Simulation summary

hexagonal titanium niobium molybdenum nitride TiNb₂MoN₄ (P6̄m2), Sb_Mo center, on 1 of 4 sublattice sites
functional: PET-MAD-S 1.6 (machine-learned potential)
substitution energy: 4.9 eV

anti-La2O3-type Mg₃Sb₂, In_Mg center (7-fold site), on 1 of 27 sublattice sites
functional: PET-OMAD-S+D3(BJ) (machine-learned potential)
substitution energy: 0.7 eV

rhombohedral LiInAsCl (R3m), I_Cl center, on 1 of 7 sublattice sites
functional: PBEsol+D3(BJ)
remark: doubtful: it includes the strain energy of another functional's geometry
substitution energy: 0.5 eV

trigonal aluminum antimonide AlSb (P3m1), Si_Al center, on 1 of 18 sublattice sites
functional: PBEsol
remark: doubtful
substitution energy: 1.3 eV

GaAlPSb (I212121), Sn substituting for Ga, 1 in 8
functional: PET-MAD-S 1.6 (machine-learned potential)
substitution energy: 0.9 eV

Li5Al4 (C2/m), Zn substituting for Al (next to 3 Al and 11 Li), 1 in 32
functional: PBE
substitution energy: -0.1 eV

KNbO3 (P4mm), Sr substituting for K, 1 in 8
functional: r2SCAN
remark: doubtful
substitution energy: -2.5 eV

monoclinic B₄N₃P (Cm), C_N center (site 2 of 3), on 1 of 12 sublattice sites
functional: PBE
substitution energy: 1.0 eV